Simulation summary

We ran r2SCAN+rVV10 on SiMe3(OEt) adsorbed on diamond(100)-(2×1), with one H on each dimer atom (molecular adsorption, coverage 0.99 nm⁻²) and found that its shortest non-bonded adsorbate O to surface H distance is 2.56 angstrom. We ran r2SCAN + a Boltzmann size-effect model on Pd5ZnP (space group P4/mmm, #123) (single-crystalline, (001) top surface, I ∥ [100], specularity parameter p = 0 at all surfaces) (remark: not checked against measurements; its bulk resistivity comes from a calculation that missed its lab check) and found that its line resistivity at 295 K (5 nm CD, aspect ratio 1) is 42.2 μΩ·cm, its line resistivity at 295 K (10 nm CD, aspect ratio 1) is 27.3 μΩ·cm and its line resistivity at 295 K (20 nm CD, aspect ratio 1) is 19.8 μΩ·cm. When the reaction 1/2 Cl2(g) → Cl(surface) on initially bare Cu(110), after adsorbing 8.4 Cl per nm² (0.72 nm² cell) is calculated with rev-vdW-DF2//r2SCAN+rVV10 (remark: r2SCAN+rVV10 missed its lab check), the mean ΔE_rxn from zero up to this coverage is -1.98 eV and the mean energy of reaction for raising the coverage from 5.6 per nm² to this value is -1.48 eV. We ran transition-state theory on ωB97M-V//r2SCAN+rVV10 on trimethylamine adsorbed on amorphous Si3N4 with 4.3 NH2 and 4.3 NH per nm² (1.16 nm² cell) (remark: not checked against measurements; one patch of a glass that a learned potential made; the slab has a lower form) and found that its Arrhenius parameter Ea of molecular desorption at 250 °C is 0.48 eV, its log10[k_des,mol (s⁻¹)] at 150 °C is 10.0, its log10[k_des,mol (s⁻¹)] at 250 °C is 11.1, its log10[k_des,mol (s⁻¹)] at 350 °C is 11.9 and its log10[k_des,mol (s⁻¹)] at 450 °C is 12.4. When CH3 adsorbed on Si-terminated tetragonal WSi2(112) is calculated with rev-vdW-DF2, the shortest interfacial C–Si bond, adsorbate C to surface Si is 1.90 angstrom and the intramolecular C–H bond length of the adsorbed species is 1.10 angstrom. When a near-interface dangling-bond defect on a Si atom bonded to three O atoms, in SiO2 on (111) silicon (model 2) (1.2 Å deep in a-SiO2, measured from interface 1) is calculated with TASK (remark: one site in one model; shallow levels aren't counted), the stable charge q for EV ≤ EF ≤ EC of Si is 0.00 e. When Sc on Si's site in 3C-SiC (space group F-43m) (charge -1, no free-carrier scattering) is calculated with HSE06 (partly with r2SCAN force constants) + T-matrix and Boltzmann transport (remark: the same calculation in r2SCAN missed its lab check on dopants that give free carriers; the defect's scattering is probably a little low; may not be converged in the phonon mesh; from a small supercell, whose images affect the defect strongly), the concentration of defects at which the phonon thermal conductivity at 300 K falls by 10% is 3.8e+18 cm^-3 and the concentration of defects at which the phonon thermal conductivity at 300 K falls by 50% is 9.1e+19 cm^-3. When a C atom (in C10H14IrO4; bonded to O and 2 C; C-O 1.28 Å, C-C 1.40 to 1.50 Å; one of 2 alike) of the adsorbed product of the step O-H* + Ir(acac)3 → O-Ir(acac)2* + Hacac on α-Al2O3 (0001) (hydroxylated, bridging OH: 15.3 nm⁻²) (adsorbed at an areal density of 0.73/nm²) is calculated with r2SCAN ΔSCF on r2SCAN+rVV10 geometries (remark: not checked against measurements; the product may have lower forms; less sure, as electrons probably drifted into a level that the hole pulls down), the core-level C 1s binding-energy shift (relative to C bonded to O and 2 C in gaseous Ir(acac)3) is -0.70 eV and the final-state (screening) part of the C 1s shift (relative to C bonded to O and 2 C in gaseous Ir(acac)3) is -0.74 eV. We ran scalar-relativistic r2SCAN on a single gas-phase pair of neutral Ar and Os atoms (projectile: Os, target: Ar at rest, energy: lab frame, scattering: classical, potential: repulsive part, state: lowest found) (remark: not checked against measurements) and found that its nuclear stopping cross-section Sn(E) at E = 576 eV is 689 eV Å², its nuclear stopping cross-section Sn(E) at E = 1729 eV is 1300 eV Å², its nuclear stopping cross-section Sn(E) at E = 5762 eV is 2370 eV Å² and its nuclear stopping cross-section Sn(E) at E = 17286 eV is 3670 eV Å². We ran LDA on r2SCAN geometries on slip by 1/3[-12-10] on (10-10) in Ru (space group P63/mmc) (under 2% compressive biaxial strain in the plane) (remark: not checked against measurements) and found that its unstable stacking fault energy γ_usf with in-plane relaxation also allowed is 1130 mJ/m². When a free-standing (110) film of 12 cation layers cut from zinc blende (F-43m) AlN (pristine surface, indexed using lattice parameters 4.4, 4.4 and 4.4 Å) is calculated with HSE06 on r2SCAN+rVV10 geometries (remark: this method missed its lab check; the k-mesh can miss a band edge), the ionization energy (IE) from the bulk VBM to the mean vacuum level of the two faces is 6.89 eV. When Pca2_1 ZrO2:(Al,Ga) with 3.12% Al and 3.12% Ga on the cation sublattice and 1.56% charge-compensating V_O on the O sublattice (zero external stress, single Zr30AlGaO63 SQS cell, lowest-lying free (unconstrained) switching path found, 32-f.u. cell) is calculated with HSE06 on r2SCAN+rVV10 geometries (remark: not checked against measurements), the polarization reversal barrier is 22.8 meV per formula unit. We ran HSE06 on r2SCAN geometries on β-Ga2O3 (C2/m) with I on 2.78% of the O sites (1.6×10²¹ cm⁻³) (periodic array of neutral dopants, site beside 3 Ga (1 of them tetrahedral), at the undoped r2SCAN lattice, no spin-orbit coupling) (remark: not checked against measurements; forms that distort the whole host were lower) and found that its calculated mean energy of the second-lowest impurity band in the gap (above the valence band edge) is 1.11 eV, its calculated bottom of the second-lowest impurity band in the gap (above the valence band edge) is 1.07 eV, its calculated top of the second-lowest impurity band in the gap (above the valence band edge) is 1.25 eV, its filling of the second-lowest impurity band in the gap is 100 %, its share on I of the second-lowest impurity band in the gap is 48 % and its share on I's neighbors of the second-lowest impurity band in the gap is 1 %. When the intermediate in the aqueous cleavage of the Y-O bond of Y(OH)2(H2O)-OY(OH)2(H2O) (a cluster model of Y2O3) by HCl (3 further explicit waters, etchant at 1 mol/L, its parts already together, a path on which the metal first binds the new group; at this point: with the bond whole and a new group other than water on the metal) is calculated with B3LYP-D4/C-PCM, the Y(central)–O(leaving) bond length is 2.238 angstrom, the new Y–Cl bond length is 2.639 angstrom and the entering group–reaction centre–leaving group bond angle is 130 deg. We ran rev-vdW-DF2 on interstitial hydrogen just below the rhodium (111) surface (6 H adatoms per cell (10.6 nm⁻²), the most weakly bound one moved to its preferred site between 2.15 and 4.3 Å deep while the rest remain adsorbed) and found that its ν_min(H) (lowest of 3 modes, fixed host) is 594 cm^-1, its wavenumber ν̃ of the second highest of three localised hydrogen vibrations in a static lattice is 624 cm^-1 and its largest of the three hydrogen vibration frequencies in the rigid-lattice approximation is 633 cm^-1. We ran rev-vdW-DF2//r2SCAN+rVV10 on the reaction MoCl5 → MoCl4* + Cl* at a full inhibitor layer of 1,3-dimethylimidazol-2-ylidene (bound by IMe → C5H7N2* + ½ H2; 3.4 per nm²) on bare W(110) (1.48 nm² cell) (remark: not checked against measurements; an unconfirmed saddle; the inhibitors move aside, over an unknown barrier) and found that its TS energy relative to separated reactants is -2.74 eV, its Ea from the adsorbed state is -0.19 eV and its ETS(inhibited) − ETS(uninhibited), each at its best site is 3.40 eV. When hydrogen atom transfer from adsorbed cyclo[CH2CH2CHCHCH] to the N/Ti-terminated TiN(100) surface to leave adsorbed cyclopentadiene is calculated with rev-vdW-DF2 (remark: not checked against measurements), the ΔE_rxn (species adsorbed separately) is 0.91 eV. When the antiphase boundary with (112) as its boundary plane in GaAs (space group F-43m, #216) (with a lateral rigid-body shift off the ideal structure, averaged over both inequivalent boundaries) is calculated with r²SCAN, the normal displacement across the fault (positive for expansion) is 0.051 angstrom. When Pca2_1 Hf0.5Zr0.5O2:(La,Ce) with 12.5% La and 6.25% Ce on the cation sublattice and 3.12% charge-compensating V_O on the O sublattice (stress-free, one Hf13Zr13La4Ce2O62 SQS, monodomain, 1 = long axis, 3 = polarization direction with fluorite as the nonpolar reference) is calculated with r2SCAN+rVV10 (remark: not checked against measurements; the polar phase is strongly distorted), the e33 is -0.70 C/m2, the e31 is -0.56 C/m2, the e32 is -0.79 C/m2, the e15 is 0.13 C/m2 and the e24 is 0.46 C/m2. We ran r2SCAN+rVV10 on the reaction Si-O + NH3 → Si-NH2 + H-O of one molecule with one Si-O bond in amorphous MgSiO3 (at the bond with the lowest transition state found) (remark: barely checked against measurements; a learned potential made the glass; probably about 0.2 eV too low, to judge by coupled cluster on molecules; the search is unsure in glasses with a metal; the attacked bond doesn't fully break; a higher saddle may lie on the way; includes the molecule's move from another atom, where it may react more easily) and found that its ΔE‡ relative to the molecule's lowest minimum beside the bond is 1.49 eV. When the gas-phase reaction SiCl3OH → SiCl2O + HCl is calculated with optB88-vdW//PBE0-D3(BJ) (remark: not checked against measurements), the reaction enthalpy at 298 K is 253.6 kJ mol⁻¹. We ran PBE0-D3(BJ)//ωB97X-D3(BJ) on the reactant complex (RC) for MoOF4 + Si(OH)(CH3)(OSiH3)2 → MoO(OSi(CH3)(OSiH3)2)F3 + HF in the gas phase (singlet; second reactant: a molecular model of a silanol beside a methyl; surface modeled: a low-k organosilicate) (remark: not checked against measurements) and found that its H − H(separated reactants) at 298 K is -71.2 kJ mol⁻¹. When an O atom (bonded to 2 Ga and 1 Zn; 2.99 Å from the defect) at an O vacancy holding two H (charge 0; as two H on metals; the missing O was bonded to 1 In, 1 Ga and 1 Zn; nearest metals Zn at 2.1 Å, In at 2.1 Å, Zn at 2.7 Å, Ga at 3.0 Å and Ga at 3.1 Å) in amorphous InGaZnO4 quenched at 3 K/ps is calculated with r²SCAN (remark: not checked against measurements; a learned potential made the glass; with the core hole its sign may differ), the initial-state O 1s core-level shift (CLS) from the mean O binding energy in the defect-free film is -0.46 eV and the initial-state ΔBE(O 1s) vs. the same atom without the defect is -0.07 eV. We ran binary-encounter-Bethe (BEB) theory on Hartree-Fock orbitals with an ωB97M-V threshold on gaseous InMe(vinyl) (name: methyl(vinyl)indium) (remark: not checked against measurements) and found that its kiz (Maxwellian, Te = 2 eV) is 8.8e-16 m³/s, its kiz (Maxwellian, Te = 3 eV) is 4.7e-15 m³/s, its kiz (Maxwellian, Te = 5 eV) is 2.3e-14 m³/s and its kiz (Maxwellian, Te = 10 eV) is 9.8e-14 m³/s. When gaseous SiMe3(NHtBu) (name: (tert-butylamino)trimethylsilane) is calculated with ωB97M-V//ωB97X-D3(BJ) (remark: not checked against measurements), the IP_vert is 8.31 eV and the AIE is 7.85 eV. When one Ne atom in B/P co-doped amorphous silica (3 B and 2 P per 14 Si, Si28B6P4O75 supercell) (guest in the most stable position of one cell, its centre 2.86 Å from the nearest atom of the empty glass, nearest guest–host pair Ne–O at 2.88 Å) is calculated with r2SCAN on r2SCAN+rVV10 geometries (remark: not checked against measurements; the glass is a bond-switching model), the solution energy (relative to the free gas, negative if bound) is -0.07 eV. When the CF + F⁺ + 2e⁻ channel in the electron ionization of gas-phase CF2 is calculated with PBE0-D3(BJ)//ωB97X-D3(BJ), the thermodynamic threshold (T = 0 K) is 22.67 eV. We ran r²SCAN on an In atom (bonded to 5 O; 3.78 Å from the defect) at an O vacancy (charge +2; the missing O was bonded to 3 In and 1 Zn; nearest metals In at 2.3 Å, In at 2.4 Å, In at 2.4 Å, Zn at 2.7 Å and Ga at 3.6 Å) in amorphous In-Ga-Zn oxide (In:Ga:Zn = 4:1:1) (remark: such values missed their lab check, which had only other elements; a learned potential made the glass; includes a lasting rearrangement of the glass) and found that its C_Q(¹¹⁵In) is 292 MHz and its quadrupolar asymmetry parameter ηQ is 0.27. When a +2 charged peroxide defect (self-trapped holes) in amorphous indium gallium zinc oxide (In:Ga:Zn = 2:1:3) (on atoms at most a few Å from an O site at the VB maximum, starting bond distances to Zn/In/In = 1.93/2.04/2.07 Å) is calculated with HSE (remark: a learned potential made the glass; not checked against measurements, and a related check on crystals missed; a single hole may be bound too weakly; one site in one model), the correlation energy U is -0.26 eV. When O vacancy (V_O) in an MIM stack of amorphous SiO2 with Pt(111) electrodes (3.8 angstrom from the electrode's outer atomic plane at interface no. 1, inside non-crystalline SiO2, bonding partners 2 Si, 9.9×10¹³ per square centimetre) is calculated with r²SCAN (remark: one site in one model), the ΔN_Bader of the electrode due to the defect (positive for electrons gained) is 0.00 and the closest Si-Si approach across the vacancy is 2.40 angstrom. When the reaction Ni* + 2 Cl* + 2 CH4(g) → Ni vacancy + Ni(CH3)2(g) + 2 HCl(g) at a top Ni atom (originally bonded to 5 Cl) on NiCl2(10-14) slab (simulation cell with a 1.44 nm² cross-section parallel to the surface) is calculated with r2SCAN+rVV10 (remark: this method missed its lab check on which materials etch; another spin state is close in energy), the ΔE_rxn per atom removed (overall reaction) is 7.07 eV. We ran rev-vdW-DF2 on SiBr2I2(ads) → SiBrI2(ads) + Br(ads) on Si-terminated tetragonal MoSi2(112) (remark: the barrier may be far too high, as the path may not begin at the reactant's lowest pose; the saddle is mainly another motion than the bond's breaking) and found that its Si-Br separation at the saddle point for the dissociating bond is 2.28 angstrom, its modulus of the imaginary harmonic frequency of the transition structure on a rigid slab is 67 cm^-1, its net charge on the adsorbate at the saddle point (Bader partitioning) is -0.36 e and its ΔE_ZPE‡ for the forward reaction is 0.01 eV.